First-principles data

1. PdNi4 [C2/m]: SevenNet-0 (machine-learned potential) lowest optical-branch frequency at the BZ center (negative for an imaginary mode) 101.2 1/cm
2. HfPtSi2 [Pmn2_1]: PET-OMat-S (machine-learned potential) lowest optical-branch frequency at the BZ center (negative for an imaginary mode) 73.10 1/cm
3. TiWGe2Si2 [C2]: MACE-MPA-0 (machine-learned potential) lowest optical-branch frequency at the BZ center (negative for an imaginary mode) 107.5 1/cm
4. CdZnNF [P3m1]: PBEsol lowest optical-branch frequency at the BZ center (negative for an imaginary mode) 52.09 1/cm
5. Ru2GeSi [P2_1]: PBE lowest optical-branch frequency at the BZ center (negative for an imaginary mode) 131.6 1/cm
6. W2MoGeSi5 [Cm]: PET-MAD-S 1.6 (machine-learned potential) lowest optical-branch frequency at the BZ center (negative for an imaginary mode) 159.7 1/cm
7. ScInN2 [P3m1]: PET-OMAD-S (machine-learned potential) lowest optical-branch frequency at the BZ center (negative for an imaginary mode) 115.3 1/cm
8. HfZr2CN2 [P-3m1]: PET-OMat-S (machine-learned potential) lowest optical-branch frequency at the BZ center (negative for an imaginary mode) 101.5 1/cm
9. Ni3Bi4 [C2/m]: MACE-MPA-0 (machine-learned potential) lowest optical-branch frequency at the BZ center (negative for an imaginary mode) 58.43 1/cm
10. InAlCTe [R3m]: MACE-MPA-0 (machine-learned potential) (remark: doubtful: it relaxed to a cell whose proportions differ from the given one's by over 8%) lowest optical-branch frequency at the BZ center (negative for an imaginary mode) 65.27 1/cm
11. RhCo4 [Immm]: MACE-MPA-0 (machine-learned potential) lowest optical-branch frequency at the BZ center (negative for an imaginary mode) 103.2 1/cm
12. Se2SiO6 [P21/c]: SevenNet-l3i5 (machine-learned potential) lowest optical-branch frequency at the BZ center (negative for an imaginary mode) 77.99 1/cm